Computed values

AcGaF₆ (R3̄m, rhombohedral), under an applied pressure of 8 GPa by PBEsol → static dielectric constant 10.6
LiSr₂CuSb₂ (P6̄m2, hexagonal) by PBEsol (remark: doubtful) → static dielectric constant 22.6
Li₂MgSiSe₃S (P1, triclinic), in the unit cell of Li₂MgGeSe₃S by PBEsol → static dielectric constant 7.5
LiScNiSn (F4̄3m, cubic) by PBEsol (remark: doubtful) → static dielectric constant 29.1
AgInS2 (C2/m) by PBEsol (remark: doubtful: it relaxed to a cell whose proportions differ from the given one's by over 8%) → static dielectric constant 10.9
Zn6HfO8 (Fm-3m) by PBEsol+U → static dielectric constant 25.8
ordered CaSe₀.₅S₀.₅ (R3̄m, rhombohedral) by r2SCAN → static dielectric constant 11.0
KCN (Pmmn), +6.75% shear strain between [001] and [100] by PBEsol → static dielectric constant 4.9; vs measured: unstrained KCN (Fm-3m): static permittivity 6.15 (298 K, at 2 MHz)
ordered Rb₀.₅Na₀.₅HI₂ (I222, orthorhombic) by PBEsol → static dielectric constant 8.0
alpha-V₂O₅ (Pmmn, orthorhombic), ε_biax = +3% in the (100) plane, all other strains zero by r2SCAN+D3(BJ) → static dielectric constant 18.4; vs measured: unstrained V2O5 (Pmmn): static permittivity 13.8
ordered Sc₀.₂₅In₀.₂₅Al₀.₅N (C2/m, monoclinic) by PBEsol → static dielectric constant 31.3
Rb₂LiRhBr₆ (P3̄m1, trigonal), uniaxial strain ε = +2% along [112̄0] by r2SCAN → static dielectric constant 7.9
BaAl₂O₄ (Ama2, orthorhombic) by r2SCAN → static dielectric constant 9.8
Ca₃Ga₂As₄ (C2/c, monoclinic) by PBEsol (remark: doubtful) → static dielectric constant 22.5
InVO4 (Cmcm), +1.5% biaxial strain in the (100) plane, other dimensions held by r2SCAN → static dielectric constant 9.2
Cs₃K₂AuSb₂ (R3̄m, rhombohedral), (0001) biaxial strain, ε = -1.2% by r2SCAN → static dielectric constant 11.7
γ-Ge₃N₄ (Fd3̄m, cubic), uniaxial strain ε = +3% along [111] by r2SCAN+D3(BJ)-ATM → static dielectric constant 15.3; vs measured: Ge3N4 (amorphous): static permittivity 8 (CVD film)
KNaAsH (P3m1, trigonal), in the unit cell of KNaPH by r2SCAN → static dielectric constant 10.7
CsZnP (P6₃/mmc, hexagonal) by PBEsol (remark: doubtful) → static dielectric constant 14.1
Cs₂HOCl (P2₁/m, monoclinic) by r2SCAN → static dielectric constant 7.1
Ba₃In₂O₆ (I4/mmm, tetragonal), (110) biaxial strain, ε = +2% by PBEsol → static dielectric constant 35.0
LiMgRhH₆ (F4̄3m, cubic) by PBEsol → static dielectric constant 13.8
Li2ZnSiSe2S2 (C2) by PBEsol → static dielectric constant 8.0
ordered CsCl₀.₅Br₀.₅ (P4/mmm, tetragonal) by PBEsol → static dielectric constant 6.3
Cu2InAlS3Se (P1) by PBEsol (remark: doubtful) → static dielectric constant 11.4
AgInCl3Br (P1) by r2SCAN → static dielectric constant 5.6
moganite (SiO₂), (100) biaxial strain, ε = +3% by PBEsol → static dielectric constant 4.4; vs measured: unstrained SiO2 (amorphous, vitreous silica): static permittivity 3.8 (293 K)
Cd2HgZnS4 (R3m) by PBEsol (remark: doubtful) → static dielectric constant 12.5
Rb2PdTe2 (Immm) by SG4 (remark: doubtful) → static dielectric constant 11.2
K₂RhO₂F (P3̄m1, trigonal) by r2SCAN → static dielectric constant 7.7
LuInNb2O8 (Cm) by PBEsol → static dielectric constant 24.9
Sr2AlAsO6 (Fm-3m) by r2SCAN → static dielectric constant 17.1